- GaTaO4 (Cmmm): DD-r²SCANH calculated direct band gap 4.150 eV
- AlCo₃Mn₂ (Cmmm), (100)-plane biaxial strain: +0.75%: MACE-MPA-0 (machine-learned potential) ΔE vs. the undeformed cell 1.365 meV atom⁻¹, half-trace of the in-plane stress tensor (compression negative) 2.440 GPa